## Co5Al4Ge in P4/mmm, spins alternating (100) planes
r2SCAN results
DOS within ~0.4 eV of EF: 0.342 states/eV per atom
largest on-site spin moment: 0.727 μ_B

## Mg3RuPd2Si3 in P-62m, No. 189
HSE06 results
DOS within ~0.2 eV of EF: 0.351 states/eV per atom